polar orthorhombic (Pca21) ZrO2 with Ge on 6.25% of the cation sites and uncompensated vacancies on 1.56% of the O sites, stress-free, one quasi-random Zr30Ge2O63 cell, single domain, axis 1 the long one and 3 along the polarization as counted from fluorite | HSE06 (remark: not checked against measurements) | second-order elastic constant C11: 305 GPa | second-order elastic constant C22: 373 GPa | second-order elastic constant C33: 366 GPa | second-order elastic constant C23: 123 GPa | second-order elastic constant C13: 86 GPa | second-order elastic constant C12: 117 GPa
alpha-quartz O₂Si, Ce_Si | G0W0@r2SCAN + r2SCAN relaxation energies (remark: less sure for a partly filled d or f shell; the host's gap may be too narrow; not converged with the cell's size; not checked against measurements) | trap level Et − Ev (−1/0): 5.39 eV
the gas-phase dissociation (SiF3)2O → SiF3O + SiF3, parent molecule: hexafluorodisiloxane | CCSD(T)//ωB97X-D3(BJ) (remark: not checked against measurements) | bond dissociation energy at 0 K: 6.53 eV
Br–I pair (neutral atoms, isolated), collision treated classically, repulsive wall only, lowest state found, as a function of relative translational energy | scalar-relativistic LDA (remark: not checked against measurements) | diffusion cross-section Q⁽¹⁾ at E = 100 eV: 5.28 Å² | diffusion cross-section Q⁽¹⁾ at E = 300 eV: 3.28 Å² | diffusion cross-section Q⁽¹⁾ at E = 1000 eV: 1.80 Å² | diffusion cross-section Q⁽¹⁾ at E = 3000 eV: 0.940 Å²
baddeleyite-type HfO₂, Te_O, on O bonded to 4 Hf at 2.20 Å on average, magnetization 0 μB per cell at charge +6 and 1 μB per cell at charge +5 | HISS (remark: it has rearranged away from the named sites; one charge is never the lowest (negative U); an unsure charge correction; one vibration describes it poorly; such values missed their lab check) | Huang–Rhys factor S for relaxation in charge state +6 from the geometry of charge state +5: 36 | effective phonon energy ħΩ in charge state +6, along the +6/+5 configuration coordinate: 53 meV | Huang–Rhys factor S for relaxation in charge state +5 from the geometry of charge state +6: 68 | effective phonon energy ħΩ in charge state +5, along the +6/+5 configuration coordinate: 34 meV | FWHM at 0 K of the luminescence from electron capture by a centre of charge +6: 0.45 eV
surface-hydroxylated m-ZrO₂(001) (7.5 OH_br/nm²), surface Zr atom (bonded to 7 O; 1.5 Å below the surface's top heavy atom; one of 4 alike) | PBEsol ΔSCF on r2SCAN+rVV10 geometries (remark: its lab check passed, but had no case like this; less sure for a transition metal in a compound) | ΔEB(Zr 3d5/2) relative to the substrate line: 0.14 eV
clean Mo(110), reaction MoO2Cl2 → MoO2Cl2* (between the inhibitors) at a full inhibitor layer of 1-hexyne (bound by BuCCH → C6H9* + ½ H2; 5.9 per nm²), less one molecule per cell,, lateral cell area 1.54 nm², under 10 Pa of gas | transition-state theory on rev-vdW-DF2//r2SCAN+rVV10 (remark: not checked against measurements; from a constrained structure, not a true saddle; the top may be a constrained point on the way into the layer; with estimated vibrations) | log10 of the net rate per site in s⁻¹ at 250 °C, ignoring competing reactions: -2.8 | log10 of the net rate per site in s⁻¹ at 400 °C, ignoring competing reactions: -2.3 | log10 of the net rate per site in s⁻¹ at 550 °C, ignoring competing reactions: -1.9
polar orthorhombic (Pca21) ZrO2 with Ce on 6.25% of the cation sites, stress-free, one quasi-random Zr30Ce2O64 cell, single domain, axis 1 the long one and 3 along the polarization as counted from fluorite | HSE06 (remark: not checked against measurements) | piezo coefficient d33: -1.8 pm/V | piezo coefficient d31: -4.3 pm/V | piezo coefficient d32: -2.5 pm/V | piezo coefficient d15: -3.9 pm/V | piezo coefficient d24: 7.5 pm/V | d33,f (clamped film, along c): -3.79 pm/V
LuPb₃ in #221, DFT-r2SCAN optimised crystal structure | HSE06 | ρ₀λ product (constant mean free path approximation): 9.81 ×10⁻¹⁶ Ω m²
Si dangling bond (backed by two Si and one Ge) with P in place of the Si near the interface of HfO2/SiO2 on Si0.75Ge0.25(001) strained to Si, depth 0.5 Å in Si₀.₇₅Ge₀.₂₅ from interface 1, upper Si₀.₇₅Ge₀.₂₅(001)/SiO₂ interface | HSE06 (remark: one site in one model) | total spin magnetic moment (q = 0): 0.00 Bohr magnetons | minimum bond length at the P atom (P–Si bond), charge state 0: 2.305 Å | IAO-based partial atomic charge on P at total charge 0: -0.25 e
the aqueous reaction H2O2 + Si(GeH3)3(SiH2OH) → H2O + Si(GeH3)3(OSiH2OH), undissociated molecules at 1 mol/L in pure water, no explicit solvent | ωB97M-V/C-PCM//B3LYP-D4 (remark: checked against only a few measurements) | ΔG at 25 °C: -503.8 kJ/mol
gas-phase bond fission of PdH₂ yielding PdH + H | B2GP-PLYP-D3(BJ)//ωB97X-D3(BJ) (remark: not checked against measurements; a species has a lower, rearranged form) | bond dissociation energy at 0 K: 1.05 eV
OH substituting for S in freestanding monolayer 2H-MoS₂ | dielectric-dependent range-separated hybrid r2SCAN (remark: a charge is only barely stable) | stable charge state at midgap Fermi level: 1 e | q_max (stable charge states): 1 e | lowest stable charge state: -1 e
gaseous GeMe2, name: dimethylgermanium | binary-encounter-Bethe (BEB) theory on Hartree-Fock orbitals with an ωB97M-V threshold (remark: not checked against measurements; a structure keeps a stray imaginary mode) | total electron ionization (EI) cross-section maximum: 10.0 Å² | electron energy at the ionization cross section maximum: 64 eV
tetragonal (P4mm) BaTiO₃(001) sandwiched between short-circuited Au(001) electrodes, 17 cation planes thick, ending in TiO2, fcc Au strained to fit the film, abrupt single-domain model, at the interface that the polarization points away from | r2SCAN+rVV10 (remark: not checked against measurements) | out-of-plane separation Δz between the film's outermost cations and the electrode's terminating plane: 2.55 Å | electrode rumpling (first atomic layer): 0.00 Å | Bader charge per unit area of the electrode half nearer the interface: 0.49 e/nm² | average Bader charge per O atom in the film's outermost O layer: -1.20 e | greatest out-of-plane protrusion of the film's O atoms past its interfacial cation layer: 0.11 Å
Ir in #225, [010] step on the (100) surface, vicinal (401), 7.7 Å terraces, step height 1 ML, no reconstruction, Ir site with CN = 6 for r_cut = 3.25 Å | PBEsol | outward displacement from the bulk position normal to the vicinal surface: -0.18 Å | average bond length change relative to bulk: -3.4 % | εd − EF (occupied states only): -2.73 eV
low-density amorphous InGaZnO₄ (4.75 g/cm³), O atom (neighbours Ga at 1.80 Å (which has 4 O), Zn at 1.90 Å (4 O), Zn at 2.01 Å (4 O); 1.72 Å from the defect) at an O vacancy (charge +2; the missing O was bonded to 1 In, 1 Ga and 1 Zn; nearest metals Zn at 1.7 Å, In at 2.3 Å, Ga at 2.3 Å, Ga at 3.3 Å and Zn at 3.5 Å) | r2SCAN with half a core hole (remark: such values missed their lab check; a learned potential made the glass) | O K-edge XANES onset shift (same atom, with defect minus without): -0.33 eV | shift in the center of gravity of the O K-edge absorption relative to the same atom without the defect: -0.41 eV
a-InGaZnO (In:Ga:Zn = 10:1:1), In atom (bonded to 6 O; 3.89 Å from the defect) at an O vacancy (charge +2; the missing O was bonded to 2 In and 1 Zn; nearest metals In at 2.1 Å, Zn at 2.2 Å, In at 2.6 Å, In at 3.3 Å and In at 3.4 Å) | LAK on r2SCAN geometries (remark: such values missed their lab check, which had only other elements; a learned potential made the glass) | C_Q (e²qQ/h) of ¹¹⁵In: 225 MHz
a-Al₂O₃ with OH coverage of 7.2 nm⁻², N atom (bonded to 2 C and Si, and to Al of the surface) of intact adsorbed SiH2(NMe2)2, adsorption density 0.90 nm⁻² | r2SCAN ΔSCF on r2SCAN+rVV10 geometries (remark: not checked against measurements; one small patch, and a learned potential made the glass; the surface is metastable, as it has a lower form) | core-level N 1s binding-energy shift (relative to N bonded to 2 C and Si in gaseous SiH2(NMe2)2): 0.82 eV | initial-state part of the N 1s shift (relative to N bonded to 2 C and Si in gaseous SiH2(NMe2)2): 1.85 eV | final-state (screening) part of the N 1s shift (relative to N bonded to 2 C and Si in gaseous SiH2(NMe2)2): -1.03 eV
H₂O adsorbed on Si₀.₅Ge₀.₅(100) with OH on the Si and H on the Ge of each dimer, on alternate sides of the row, 0.82 intact molecules per nm² | rev-vdW-DF2//r2SCAN+rVV10 (remark: not checked against measurements; one random arrangement of the alloy) | Ead (negative values indicate attraction to the surface): -0.64 eV
gas-phase reaction NiCp2 + H2O → NiCp(OH) + CpH | PBE0-D3(BJ) (remark: not checked against measurements; the saddle lies below the separated products; the barrier from the reactants' complex may be much higher) | single-step enthalpy barrier at 298 K from separated reactants: 93.9 kJ/mol | entropy of activation at 298 K and 1 bar (elementary step, from separated reactants): -126 J/(mol K)
clean Cu(111), trihydrido(trimethylamine)aluminium adsorbed, lateral cell area 0.88 nm², under 10 Pa of gas | transition-state theory on r2SCAN+rVV10 | log10 of the equilibrium fractional coverage by the intact molecule at 250 °C, ignoring reactions: 0.0
single Na atom on freestanding monolayer h-BN with a divacancy | rev-vdW-DF2 on r2SCAN+rVV10 geometries (remark: the same calculation in r2SCAN+rVV10 missed its lab check) | E_bind at the most favourable binding site, free-atom reference, positive when bound: 3.57 eV | transition-state energy relative to the isolated atom, for passage through the sheet: -1.48 eV | ΔE_min (ref. adatom on pristine sheet): -3.42 eV | energy difference between the penetration transition state and an adatom on the pristine sheet, positive if the transition state is higher: -1.33 eV
gaseous SiH4 | ωB97X-D3(BJ) | electric dipole magnitude: 0.00 D